{"compound": "SrZn3(CO3)4", "space_group": "R32, No. 155", "method": "r²SCAN shifted to the HSE06 gap", "ordinary index n_o at 589 nm (E ⊥ c)": 1.79, "RI at 589 nm (along c)": 1.60}
{"compound": "SrCu6Ga6", "space_group": "Immm, No. 71", "method": "DFT (r2SCAN)", "unscreened Drude plasma energy [eV]": 5.17, "minimum unscreened ħω_p over polarizations [eV]": 4.57, "ħω of the lowest plasmon [eV]": 13.99, "quasi-static Q_LSPR (−ε_1/ε_2) at 633 nm": 0.40, "opaque-surface solar absorptance α_sol [%]": 31, "visible light transmission (VLT) through a 10 nm film [%]": 16}
{"compound": "Ti3PN", "space_group": "Cmcm, No. 63", "method": "DFT (r2SCAN)", "heat of formation [eV/atom]": -1.55}
{"compound": "A-Nd2O3", "method": "DFT (r2SCAN)", "conduction-band density-of-states effective mass [mₑ]": 1.3, "electron effective density of states (Nc) at 300 K [cm⁻³]": 3.5e+19, "CB1–CB2 separation [eV]": 1.49, "hole mass [mₑ]": 1.9, "hole DOS mass m_dh [mₑ]": 2.2, "effective density of states in the valence band at 300 K [cm⁻³]": 8e+19}
{"compound": "BaRu2Ga2C", "space_group": "P4/mmm, No. 123", "method": "DFT (r2SCAN)", "spectral reflectance R(λ) at 450 nm [%]": 42, "spectral reflectance R(λ) at 550 nm [%]": 43, "spectral reflectance R(λ) at 633 nm [%]": 50, "spectral reflectance R(λ) at 650 nm [%]": 50}
{"compound": "AcPaSi2O8", "space_group": "I-4m2, No. 119", "method": "DFT (r2SCAN)", "heat of formation [eV/atom]": -3.41}
{"compound": "SrZnSi2", "space_group": "Cmcm, No. 63", "method": "DFT (r2SCAN)", "ε_2^inter(3 eV)": 14, "ε_2^inter(5 eV)": 8.5}
{"compound": "CsSn", "space_group": "I41/acd, No. 142", "method": "hybrid DFT (HSE06)", "calculated energy gap [eV]": 1.14}
{"compound": "Ba2MgPd4Ga3", "space_group": "P-4m2, No. 115", "method": "DFT (r2SCAN)", "real dielectric function ε_1(633 nm)": -9.4, "imaginary part of the dielectric constant at a wavelength of 633 nm": 12}
{"compound": "tetragonal PrVO4", "space_group": "I41/amd, No. 141", "method": "DFT (r2SCAN)", "incompressibility [GPa]": 124}
{"compound": "Fe6Al2B", "space_group": "P-62m, No. 189", "method": "DFT (r2SCAN)", "d_NN(Fe–B) [angstrom]": 2.11, "d_NN(Fe–Al) [angstrom]": 2.50}
{"compound": "RuPtAg", "space_group": "P4/nmm, No. 129", "method": "DFT (r2SCAN)", "reflectance trough wavelength [nm]": 420, "dip reflectivity R_dip [%]": 66}